## ScPdSb (110)/CdTe (110)
r2SCAN+rVV10 with HSE06 band edges results
ΔEv (film relative to the substrate): 1.44 eV
ΔEc (film relative to the substrate): 0.545 eV

## BAsO4 (100)/InSb (110)
r2SCAN+rVV10 with HSE06 band edges results
ΔEv (film relative to the substrate): -6.48 eV
ΔEc (film relative to the substrate): 0.171 eV

## Al (111) deposited on SrCuAs (11-20), fit 4
r2SCAN+rVV10 results
remark: this method failed a lab check: work of separation
work of separation W_sep: 1.29 J/m^2

## P63/mmc Dy(0001) on Im-3m V(111)
r2SCAN+rVV10 results
work of separation W_sep: 3.36 J/m^2
minimum interfacial distance: 2.63 Å
V_CPD: -0.580 eV

## MoTe2/Bi2Te3 bilayer
r2SCAN+rVV10 results
remark: unreliable, as it has next to no gap
binding energy per unit area: 15.5 meV/Å^2
interlayer distance: 3.74 Å
interface dipole: -0.0646 eV

## Ag3Sn (100) deposited on CaCN2 (01-12)
r2SCAN+rVV10 results
remark: this method failed a lab check: work of separation
work of separation W_sep: 0.615 J/m^2

## TiTa3C4 (space group Pm-3m)
r²SCAN results
bulk modulus K: 323 GPa

## Ta3W deposited on amorphous HfO2
r²SCAN results
remark: a learned potential made the glass; this method failed a lab check: effective work function on HfO₂
effective work function of the metal on the dielectric: 3.73 eV

## β-W (111) deposited on SrIn2P2 (0001)
r2SCAN+rVV10 results
remark: this method failed a lab check: work of separation
work of separation W_sep: 3.38 J/m^2

## Fd-3m LaPt2(110) on F-43m GaSb(110)
r2SCAN+rVV10 results
minimum interfacial distance: 2.50 Å
interface dipole: -1.46 eV

## NdOBr (001) deposited on ScAuSn (100)
r2SCAN+rVV10 results
work of separation W_sep: 0.292 J/m^2
minimum interfacial distance: 3.08 Å
interface dipole: -0.474 eV

## PrFe4B4 (space group P42/n), (100) surface
r²SCAN results
work function φ: 2.84 eV